DFT results

[rev-vdW-DF2] cleavage of MoBr4* into MoBr3* + Br* on a tetragonal MoSi2(112) slab terminated by Si and pre-covered by 6.5 CH3 per nm², surface cell area 1.24 nm² (remark: this method missed its lab check on clean surfaces' barriers; the layer has a lower arrangement that the search missed; the surface itself rearranges; the layer rearranges into a higher form than its reference, and a lower one may exist; may include a further rebuilding of the surface): transition-state energy relative to the gas-phase reactant = 0.61 eV
[RPBE//rev-vdW-DF2] elementary step Mo(C6H6)(CO)3(ads) → Mo(cyclo[CCHCHCHCHCH])(CO)3(ads) + H(ads) on Mo(110) precovered with 9.1 NH nm⁻², surface cell area 1.75 nm² (remark: the barrier may be too high, as the path starts above the reactants' lowest state; counts from the reactant's rearranged layer; the top may be too high, as its layer is in a higher form than the reactant's): transition-state energy relative to the gas-phase reactant = 1.02 eV
[optB88-vdW//rev-vdW-DF2] HCHO* dissociation to HCO* and H* on Ru(0001) with 1.9 preadsorbed methylcyclopentadienyl groups per nm², surface cell area 1.59 nm² (remark: the same calculation in rev-vdW-DF2 missed its lab check on clean surfaces' barriers; any barrier to entering the layer is left out): transition-state energy relative to the gas-phase reactant = -1.22 eV
[r2SCAN+rVV10//rev-vdW-DF2] decomposition of surface-bound HCOOH to surface-bound CHOH and O on Ir(111) with 2.9 coadsorbed PF3 per nm², surface cell area 1.03 nm² (remark: the same calculation in rev-vdW-DF2 missed its lab check on clean surfaces' barriers; any barrier to entering the layer is left out): transition-state energy relative to the gas-phase reactant = 0.03 eV
[rev-vdW-DF2] reaction Rh(EtCp)(cod)* → Rh(cyclo[C(CHCH3)CHCHCHCH])(cod)* + H* on Rh(111) precovered with 5.7 CO per nm², 1.57 nm² cell, cod: 1,5-cyclooctadiene (remark: this method missed its lab check on clean surfaces' barriers; any barrier to entering the layer is left out): transition-state energy relative to the gas-phase reactant = -2.26 eV
[rev-vdW-DF2] the reaction Cu(dmap)2* → Cu(dmap)* + dmap* on Al-terminated θ-CuAl2(001) precovered with 2.7 CH3CH(CH2)CH3 per nm², 1.83 nm² cell, dmap: 1-dimethylamino-2-propoxide (remark: this method missed its lab check on clean surfaces' barriers; the surface itself rearranges; the layer rearranges into a higher form than its reference, and a lower one may exist; the search may have missed a lower arrangement of the layer; any barrier to entering the layer is left out): transition-state energy relative to the gas-phase reactant = -4.02 eV
[r2SCAN+rVV10//rev-vdW-DF2] BH2N(C(CH3)(NCH3))(CH3)* → Me-amd* + BH2* on the Co(0001) surface, Me-amd: N,N'-dimethylacetamidinate (remark: the same calculation in rev-vdW-DF2 missed its lab check): transition-state energy relative to the gas-phase reactant = -1.71 eV
[RPBE//rev-vdW-DF2] reaction SiH3N(CH3)2* → SiH2N(CH3)2* + H* on Si-terminated NiSi2(111) precovered with 7.8 CO per nm², surface cell area 1.15 nm² (remark: the layer has a lower arrangement that the search missed; the layer is metastable; any barrier to entering the layer is left out): transition-state energy relative to the gas-phase reactant = 1.59 eV